compound, symmetry, system, functional, remark, result
Ta2WMoS8, P3m1, "neutral antisite W on the Ta sublattice (site 1 of 2), 48-atom cell", r2SCAN+D3(BJ), -, average outward displacement of the defect's nearest neighbors -0.029 Å; largest displacement magnitude among host-lattice atoms 0.043 Å
ZrPd2Ag, P4/mmm, "neutral Pd-site vacancy, 32-atom cell", DFT (r2SCAN), -, average outward displacement of the defect's nearest neighbors -0.055 Å; largest displacement magnitude among host-lattice atoms 0.139 Å
SrAuBi, F-43m, "neutral Au-site vacancy, 24-atom cell", DFT (r2SCAN), -, average outward displacement of the defect's nearest neighbors -0.103 Å; largest displacement magnitude among host-lattice atoms 0.294 Å
SnGe5, Cm, "neutral Sn vacancy (site 1 of 2), 36-atom cell", DFT (r2SCAN), -, average outward displacement of the defect's nearest neighbors -0.367 Å; largest displacement magnitude among host-lattice atoms 0.568 Å
Ta2CN, P-3m1, "neutral Ta-site vacancy (next to 3 C and 3 N), 32-atom cell", DFT (r2SCAN), -, average outward displacement of the defect's nearest neighbors 0.075 Å; largest displacement magnitude among host-lattice atoms 0.236 Å
Hf4ZnInN2, P-6m2, "neutral N-site vacancy, 32-atom cell", DFT (r2SCAN), -, average outward displacement of the defect's nearest neighbors 0.034 Å; largest displacement magnitude among host-lattice atoms 0.044 Å
Sc5TiRu6, Cmmm, "neutral antisite Ru on the Sc sublattice (site 3 of 3), 36-atom cell", DFT (r2SCAN), -, average outward displacement of the defect's nearest neighbors -0.086 Å; largest displacement magnitude among host-lattice atoms 0.098 Å
Sc3Ni7P4, C2/m, "neutral Ni-site vacancy (site 4 of 4), 28-atom cell", DFT (r2SCAN), -, average outward displacement of the defect's nearest neighbors -0.016 Å; largest displacement magnitude among host-lattice atoms 0.098 Å
InAl3As2Sb2, R3m, "neutral Sb vacancy (site 2 of 2), 32-atom cell", DFT (r2SCAN), -, average outward displacement of the defect's nearest neighbors -0.169 Å; largest displacement magnitude among host-lattice atoms 0.197 Å
GaAl2N2P, P1, "neutral P-site vacancy (next to 3 Al and 1 Ga), 24-atom cell", DFT (r2SCAN), -, average outward displacement of the defect's nearest neighbors -0.210 Å; largest displacement magnitude among host-lattice atoms 0.308 Å
La2Cu3PtGe4, P-4m2, "neutral Ge-site vacancy (site 1 of 3), 30-atom cell", DFT (r2SCAN), -, average outward displacement of the defect's nearest neighbors 0.059 Å; largest displacement magnitude among host-lattice atoms 0.078 Å
CdHg4As2I4, P21, "neutral As-site vacancy (site 1 of 2), 44-atom cell", DFT (PBEsol), -, average outward displacement of the defect's nearest neighbors -0.471 Å; largest displacement magnitude among host-lattice atoms 1.427 Å
Zn6S3SeTe2, Cm, "neutral S-site vacancy (site 1 of 3), 24-atom cell", DFT (r2SCAN), -, average outward displacement of the defect's nearest neighbors -0.045 Å; largest displacement magnitude among host-lattice atoms 0.691 Å
Nb4GaC2P, P-6m2, "neutral P vacancy, 32-atom cell", DFT (r2SCAN), -, average outward displacement of the defect's nearest neighbors 0.020 Å; largest displacement magnitude among host-lattice atoms 0.050 Å
Cd5Hg3Se6Te2, P1, "neutral Te-site vacancy (next to 2 Cd and 2 Hg), 32-atom cell", DFT (r2SCAN), -, average outward displacement of the defect's nearest neighbors -0.257 Å; largest displacement magnitude among host-lattice atoms 1.040 Å
LaFeAl11, P-1, "neutral Al-site vacancy (next to 8 Al and 1 Fe), 26-atom cell", DFT (r2SCAN), -, average outward displacement of the defect's nearest neighbors -0.049 Å; largest displacement magnitude among host-lattice atoms 0.240 Å
CsKNa2Te2, P4mm, "neutral Cs-site vacancy, 24-atom cell", DFT (r2SCAN), -, average outward displacement of the defect's nearest neighbors -0.039 Å; largest displacement magnitude among host-lattice atoms 0.184 Å
PtPd6Cu, Fm-3m, "neutral Cu-site vacancy, 32-atom cell", DFT (r2SCAN), -, average outward displacement of the defect's nearest neighbors -0.011 Å; largest displacement magnitude among host-lattice atoms 0.011 Å
Y2Cu3GaGe4, P-4m2, "neutral Ge-site vacancy (site 2 of 3), 30-atom cell", DFT (r2SCAN), -, average outward displacement of the defect's nearest neighbors -0.053 Å; largest displacement magnitude among host-lattice atoms 0.092 Å
Ge6SSe3Te2, P3m1, "neutral Te-site vacancy (site 2 of 2), 36-atom cell", DFT (r2SCAN), -, average outward displacement of the defect's nearest neighbors -0.202 Å; largest displacement magnitude among host-lattice atoms 0.397 Å
cabriite (Pd2CuSn), -, "neutral Cu-site vacancy (next to 8 Pd and 4 Sn), 32-atom cell", DFT (r2SCAN), -, average outward displacement of the defect's nearest neighbors -0.011 Å; largest displacement magnitude among host-lattice atoms 0.129 Å
Au2Cu3InSn6, Cm, "neutral Sn-site vacancy (next to 4 Cu), 36-atom cell", DFT (r2SCAN), -, average outward displacement of the defect's nearest neighbors -0.075 Å; largest displacement magnitude among host-lattice atoms 2.656 Å
W2Mo2Se5Te3, Pm, "neutral antisite Se on the Te sublattice (site 1 of 3), 24-atom cell", r2SCAN+rVV10, -, average outward displacement of the defect's nearest neighbors -0.040 Å; largest displacement magnitude among host-lattice atoms 0.051 Å
Bi3Se3O, P63/m, "neutral Bi-site vacancy, 28-atom cell", DFT (r2SCAN), -, average outward displacement of the defect's nearest neighbors 0.021 Å; largest displacement magnitude among host-lattice atoms 0.189 Å
SnGe2SSe2, P1, "neutral antisite S on the Se sublattice (site 4 of 4), 36-atom cell", DFT (PBEsol), -, average outward displacement of the defect's nearest neighbors -0.042 Å; largest displacement magnitude among host-lattice atoms 0.114 Å
Ti4Ir2Co, R-3m, "neutral Ti vacancy (7-fold site), 28-atom cell", DFT (r2SCAN), -, average outward displacement of the defect's nearest neighbors 0.046 Å; largest displacement magnitude among host-lattice atoms 0.144 Å
K2NaInBr4, P2/m, "neutral Na-site vacancy, 32-atom cell", DFT (r2SCAN), -, average outward displacement of the defect's nearest neighbors 0.233 Å; largest displacement magnitude among host-lattice atoms 0.317 Å
ZrWO4, I41/amd, "neutral antisite Zr on the W sublattice, 24-atom cell", DFT (r2SCAN), -, average outward displacement of the defect's nearest neighbors 0.053 Å; largest displacement magnitude among host-lattice atoms 0.065 Å
Sr2IrZn, R3m, "neutral Ir-site vacancy, 28-atom cell", DFT (r2SCAN), -, average outward displacement of the defect's nearest neighbors 0.043 Å; largest displacement magnitude among host-lattice atoms 0.124 Å
InGa3Al3N7, R3m, "neutral Al-site vacancy (site 1 of 3), 42-atom cell", DFT (r2SCAN), -, average outward displacement of the defect's nearest neighbors 0.286 Å; largest displacement magnitude among host-lattice atoms 0.328 Å
SnGe11, Pm, "neutral Ge-site vacancy (site 2 of 11), 24-atom cell", DFT (r2SCAN), doubtful: a label or description may not fit the structure that was computed, average outward displacement of the defect's nearest neighbors -0.603 Å
YScIrNi, F-43m, "neutral antisite Ir on the Ni sublattice, 32-atom cell", DFT (r2SCAN), -, average outward displacement of the defect's nearest neighbors 0.006 Å; largest displacement magnitude among host-lattice atoms 0.025 Å